First-principles data

Formula; Case; Method; Remark; Result
gas-phase reaction BCl(NMe2)2 → B(NMe2)2 + Cl; -; ωB97M-V//PBE0-D3(BJ); not checked against measurements; "bond dissociation enthalpy (BDE) at 298 K 518.2 kJ mol⁻¹; G(products) − G(reactants) at 298 K and 1 bar 475 kJ mol⁻¹; G(products) − G(reactants) at 500 K and 1 bar 445 kJ mol⁻¹; G(products) − G(reactants) at 700 K and 1 bar 415 kJ mol⁻¹"
gas-phase reaction SiPh(NMe2)3 → Si(NMe2)3 + Ph; -; CCSD(T)//PBE0-D3(BJ); not checked against measurements; bond dissociation enthalpy (BDE) at 298 K 434.2 kJ mol⁻¹
gas-phase reaction InBr3(CO) → InBr3 + CO; -; PBE0-D3(BJ); this method missed its lab check; "bond dissociation enthalpy (BDE) at 298 K 28.1 kJ mol⁻¹; reaction entropy at a temperature of 298 K and a pressure of 1 bar 123 J/(mol K)"
gas-phase reaction SiF3(OtBu) → SiF3 + OtBu; -; CCSD(T)//PBE0-D3(BJ); not checked against measurements; bond dissociation enthalpy (BDE) at 298 K 542.1 kJ mol⁻¹
gas-phase reaction InCl2(OtBu) → InCl(OtBu) + Cl; -; CCSD(T)//PBE0-D3(BJ); not checked against measurements; bond dissociation enthalpy (BDE) at 298 K 360.3 kJ mol⁻¹
gas-phase reaction Rh(dmap)3 → Rh(dmap)2 + dmap; dmap: 1-dimethylamino-2-propoxo; ωB97M-V//PBE0-D3(BJ); not checked against measurements; "bond dissociation enthalpy (BDE) at 298 K 203.4 kJ mol⁻¹; G(products) − G(reactants) at 298 K and 1 bar 125 kJ mol⁻¹; G(products) − G(reactants) at 500 K and 1 bar 72 kJ mol⁻¹; G(products) − G(reactants) at 700 K and 1 bar 21 kJ mol⁻¹"
gas-phase reaction TaF4Cl → TaF3Cl + F; -; ωB97M-V//PBE0-D3(BJ); -; "bond dissociation enthalpy (BDE) at 298 K 562.1 kJ mol⁻¹; G(products) − G(reactants) at 298 K and 1 bar 517 kJ mol⁻¹; G(products) − G(reactants) at 500 K and 1 bar 485 kJ mol⁻¹; G(products) − G(reactants) at 700 K and 1 bar 454 kJ mol⁻¹"
gas-phase reaction Mo(cod)(CO)4 → Mo(CO)4 + cod; cod: 1,5-cyclooctadiene; r2SCAN-D4//PBE0-D3(BJ); not checked against measurements; bond dissociation enthalpy (BDE) at 298 K 220.5 kJ mol⁻¹
gas-phase reaction ZnCl(OiPr) → Zn(OiPr) + Cl; -; ωB97M(2)//PBE0-D3(BJ); -; bond dissociation enthalpy (BDE) at 298 K 437.3 kJ mol⁻¹
gas-phase reaction BCl2(NSi2H6) → BCl2 + NSi2H6; NSi2H6: disilylamido; r2SCAN-D4//PBE0-D3(BJ); not checked against measurements; bond dissociation enthalpy (BDE) at 298 K 527.1 kJ mol⁻¹
gas-phase reaction MoF → Mo + F; -; CCSD(T)//PBE0-D3(BJ); -; bond dissociation enthalpy (BDE) at 298 K 459.5 kJ mol⁻¹
gas-phase reaction SnH3Me → SnH2Me + H; -; r2SCAN-D4//PBE0-D3(BJ); -; bond dissociation enthalpy (BDE) at 298 K 307.6 kJ mol⁻¹